Calculated properties

| formula | functional | result |
|---|---|---|
| Cc Ga2Se3(010) on P-4m2 CdZnTe2(100) [zincblende (110)] | r²SCAN+rVV10 with HSE06 band edges | valence band offset (film relative to the substrate) -0.20 eV; conduction band offset (film relative to the substrate) 0.33 eV |
| Ia-3 Mg3P2(110) on Fm-3m BaSe(100) | r²SCAN+rVV10 with HSE06 band edges | valence band offset (film relative to the substrate) 0.62 eV; conduction band offset (film relative to the substrate) 0.19 eV |
| Ca3Ti2O7 (100) [Cmc21] on CuBr (100) [F-43m] | r²SCAN+rVV10 with HSE06 band edges | valence band offset (film relative to the substrate) -1.82 eV; conduction band offset (film relative to the substrate) 0.02 eV |
| F-43m CdSe(110) on F-43m InP(110) | r²SCAN+rVV10 | valence band offset (film relative to the substrate) -0.41 eV |